GGA-PBEsol predicts that Cu2CdSiSeTe3 [Cm] has a formation energy of -0.18 eV/atom.
PET-OMat-S (machine-learned potential) predicts that CaLaAuNi [Amm2] has a formation energy of -0.52 eV/atom.
N12 gives Sc$_{3}$InAl$_{2}$N$_{6}$ [Pmmm] a formation energy of -1.05 eV/atom.
r²SCAN predicts that MoCoRh$_{5}$In [Pmmm] has a formation energy of -0.19 eV/atom.
HSE gives TaWMoN$_{3}$ [R3] (remark: doubtful: it includes the strain energy of another functional's geometry) a formation energy of -0.53 eV/atom.
HSE predicts that AgNiIn$_{2}$Bi$_{2}$ [F222] has a formation energy of 0.06 eV/atom.
MACE-MPA-0 (machine-learned potential) gives LaYInAl [F-43m] a formation energy of -0.44 eV/atom.
PET-OMat-S (machine-learned potential) gives NaRbZnS$_{2}$ [P3m1] a formation energy of -0.85 eV/atom.
MACE-MPA-0 (machine-learned potential) predicts that Zr$_{2}$PdZn$_{3}$In$_{2}$ [P-4m2] has a formation energy of -0.25 eV/atom.
r²SCAN predicts that MgLu$_{2}$Zn [Fm-3m] has a formation energy of -0.17 eV/atom.
GGA-PBEsol predicts that Hf$_{2}$ZrCo$_{3}$Ni$_{3}$Ga$_{3}$ [Imm2] has a formation energy of -0.51 eV/atom.
r²SCAN predicts that Nb$_{6}$Pt$_{3}$Cu$_{2}$Ni [C2/m] has a formation energy of -0.37 eV/atom.
r²SCAN gives ScRhZn$_{2}$Cd$_{2}$ [Imm2] a formation energy of -0.28 eV/atom.
HSE predicts that Sc$_{3}$Sn [P6$_{3}$/mmc] has a formation energy of -0.47 eV/atom.
DFT-LDA gives Ga2Al2AsSb3 [R3m] (remark: doubtful: it includes the strain energy of another functional's geometry) a formation energy of -0.15 eV/atom.
GGA-PBEsol predicts that Cu$_{2}$GaGe$_{3}$ [P-4m2] has a formation energy of 0.02 eV/atom.